First-principles data

Crystal, Space group, Method, Remark, Formation energy from the elements [eV atom⁻¹]
Ru3CdSiGe, No. 139, BEEF-vdW, -, -0.20
InGa5P6, No. 146, PET-MAD-S 1.6 (machine-learned potential), -, -0.48
Be2Zn5S4Se3, R3m, r²SCAN, -, -0.94
CsNbO3, No. 160, LDA, -, -2.73
ZnAl2B6, No. 191, LDA, doubtful: it includes the strain energy of another functional's geometry, 0.05
HfTiZnIn, P4mm, TPSS, -, -0.18
Nb2CrMn, No. 225, HSE06, -, 0.54
K2RuO2Cl4, No. 139, LDA, -, -1.46
GaAl4P5, R3m, r²SCAN, -, -0.70
NaAgCl6, No. 148, rev-vdW-DF2, doubtful: it includes the strain energy of another functional's geometry, -0.53
Mg2Ge2P3As, No. 5, GGA-PBEsol, -, -0.28
Ti4CSb2N, No. 164, PET-OMAD-S (machine-learned potential), -, -1.01
Al5Si, No. 65, SG4, -, 0.03
TiRuIrGa, No. 216, r²SCAN, -, -0.90
Ti4C2AsP, No. 187, GGA-PBEsol, -, -1.05
V2WSi6, No. 21, OFR2, doubtful: it includes the strain energy of another functional's geometry, -0.39